First-principles data

* tetragonal Cu2 Fe1 N1 Pd1 (P4/mmm): SevenNet-l3i5 (machine-learned potential) (remark: doubtful: the cell and its end members may not have kept one structure) energy of mixing from Cu3PdN and Fe3PdN in the Pm-3m structure -10.61 meV/atom